First-principles data

Within r²SCAN ΔSCF on r²SCAN+rVV10 geometries, a Cl atom (bonded to Ta; Cl-Ta 2.31 Å; one of 2 alike) of intact adsorbed TaCl5 on bare monoclinic-phase HfO2 (-111) substrate (0.76 nm⁻² coverage) (remark: not checked against measurements) is found to have an E_B(Cl 2p3/2) minus mean E_B of the 5 Cl bonded to Ta in gaseous TaCl5 of -1.75 eV, an initial-state contribution to the Cl 2p3/2 XPS shift relative to Cl bonded to Ta in the isolated TaCl5 molecule, averaged over 5 such atoms of -0.68 eV and a final-state effect on the Cl 2p3/2 BE shift, referenced to Cl bonded to Ta in the gas-phase TaCl5 molecule (average of 5 such atoms) of -1.07 eV.
A Cl atom (in AlCl2; bonded to Al) of the adsorbed product of the step AlCl3 → AlCl2* + Cl* on Pt(111) (clean surface) (0.94 nm⁻² coverage) was studied in r²SCAN ΔSCF on r²SCAN+rVV10 geometries (remark: not checked against measurements; the program warned about the relaxation's electronic state; the product may have lower forms), where its BE(Cl 2p3/2) + Φ(adsorbate-free surface) − BE(Cl 2p3/2, Cl bonded to Al in AlCl3 gas) equals -2.47 eV, its Cl 2p3/2 BE shift, initial-state part (adsorbate-free surface WF added, reference: Cl bonded to Al in gas-phase AlCl3) equals -0.37 eV and its Cl 2p3/2 BE shift due to final-state effects, referenced to Cl bound to Al in AlCl3 vapor (WF of the adsorbate-free surface added to the BE) equals -2.10 eV.
A Cl atom (bonded to Ta; Cl-Ta 2.31 Å; one of 4 alike) of intact adsorbed TaCl5 on amorphous SiO2 with 4.1 Si-CH3 per nm² (coverage 0.69 per nm²) was studied in HSE06 ΔSCF on r²SCAN+rVV10 geometries (remark: not checked against measurements; one small patch, and a learned potential made the glass), where its E_B(Cl 2p3/2) minus mean E_B of the 5 Cl bonded to Ta in gaseous TaCl5 equals -1.84 eV.
Within PBEsol ΔSCF on r²SCAN+rVV10 geometries, a Cl atom (bonded to Si, and to Zr of the surface; Cl-Si 2.20 Å, Cl-surface Zr 2.71 Å) of intact adsorbed SiHCl3 on bare monoclinic ZrO2(-111) (coverage 0.75 per nm²) (remark: not checked against measurements; at best metastable, as a reacted form is lower) is found to have a Cl 2p3/2 core-electron binding energy shift (ΔCEBE) relative to Cl bound to Si in an isolated SiHCl3 molecule of -2.07 eV.
Within PBEsol ΔSCF on r²SCAN+rVV10 geometries, a Cl atom (bonded to Al; accepting an H bond from O) of intact adsorbed AlMe2Cl on AlN(10-10) with coadsorbed OH and H, one on each first-layer Al and N atom, respectively (1.08 nm⁻² coverage) (remark: not checked against measurements; the surface is metastable, as it has a lower form) is found to have a Cl 2p3/2 BE shift from gas-phase Al(CH3)2Cl Cl bonded to Al of -1.94 eV.
Within HSE06 ΔSCF on r²SCAN+rVV10 geometries, a Cl atom (in a molecule with no bond to the surface; bonded to Hf; one of 2 alike) of intact adsorbed HfCp2Cl2 on (0001) surface of β-Si3N4 with NH2 and NH coverages of 6.0 and 6.0 nm⁻² (0.67 nm⁻² coverage) (remark: not checked against measurements) is found to have a core-level Cl 2p3/2 binding-energy shift (relative to Cl bonded to Hf in gaseous HfCp2Cl2) of -1.09 eV.
A Cl atom (bonded to 3 Cu of the surface) of the adsorbed product of the step BCl3 → BCl2* + Cl* on Cu(111) (clean surface) (1.14 nm⁻² coverage) was studied in PBEsol ΔSCF on r²SCAN+rVV10 geometries (remark: not checked against measurements; the product may have lower forms), where its BE(Cl 2p3/2) + Φ(adsorbate-free surface) − BE(Cl 2p3/2, Cl bonded to B in BCl3 gas) equals -3.51 eV.